{"formula": "Ba2Mg2Sb3", "sg": "C2/m, no. 12", "xc": "HSE06", "shortest center-to-vertex distance in the Mg coordination polyhedron [Å]": 2.828, "longest Mg–X distance (X = first-shell neighbor) [Å]": 3.008}